Computed values

At the DFT-HSE06 level, PtY₂Te(11-20) surface [R-3m] (d_slab = 10.2 Å) shows a density of states within about 0.2 eV of the Fermi level of 0.411 states/eV per atom.

At the PBEsol+SOC level, the (101) surface of Mn2Co4Ga2C [I4/mmm] (4.2 Å film) shows a magnetic moment of 1.12 μB/atom.

According to SOGGA, Cd substituting for V (12-fold site) in V3B2 [P4/mbm] (1 in 18) has a density of states within about 0.4 eV of the Fermi level of 0.434 states/eV per atom.

At the r2SCAN+D3(BJ) level, AlTi₄(100) surface [Imma] (d_slab = 6.6 Å) shows a density of states within about 0.2 eV of the Fermi level of 1.449 states/eV per atom.

At the r2SCAN+SOC level, InPt₂Sc [P4/mmm] shows a density of states within about 0.2 eV of the Fermi level of 0.417 states/eV per atom and a mean Fermi velocity of 5.864 10⁵ m/s.

At the DFT-r2SCAN level, V_{Ga}⁰ (next to 2 P and 2 Sb) in Al₄Ga₃P₃Sb₄ [Cm] (42-site supercell, all Δμ = 0 relative to the elemental phases) (remark: doubtful: it includes the strain energy of another functional's geometry) shows a formation energy of 2.73 eV.

At the optB88-vdW level, V4GaC3 [P63/mmc] (remark: doubtful: it includes the strain energy of another functional's geometry) shows a formation energy of -0.60 eV/atom.

At the DFT-PBEsol level, SnCd₂GeP₃As [P1] shows a bulk modulus of 66 GPa.

According to DFT-r2SCAN, V_{W}⁰ in Ni₂RuW [P4/mmm] (supercell size: 32 atoms) has a mean outward shift of the defect site's first shell of neighbours of -0.007 Å and a largest shift of a host atom of 0.057 Å.

According to HSE12, the (010) surface of NaC [Immm] (16.2 Å film) has an ionization potential of 6.35 eV.

At the WC level, AgTi₂Zr₃(110) surface [P4/mmm] (d_slab = 8.7 Å) (remark: doubtful: it includes the strain energy of another functional's geometry) shows a surface energy of 1.71 J/m2.

At the r2SCAN+D3(BJ) level, a neutral Se vacancy (site 1 of 5) in Zr4SnSe5Te5 [P3m1] (45-atom cell) shows a mean outward shift of the defect site's first shell of neighbours of 0.347 Å and a largest shift of a host atom of 0.360 Å.